With r²SCAN+rVV10, we obtain for TiTe5 in P2/m a mass density of 6.08 g/cc, a decomposition energy ΔEd (compound minus competing phases) of 69 meV atom⁻¹, an atomisation energy per atom of 3.25 eV atom⁻¹ and a density of states at the Fermi level of 0.10 per eV per atom.
With r2SCAN meta-GGA, we obtain for Hf2B in R-3m a mass density of 11.48 g/cc, an atomisation energy per atom of 6.69 eV atom⁻¹ and a density of states at the Fermi level of 0.696 per eV per atom.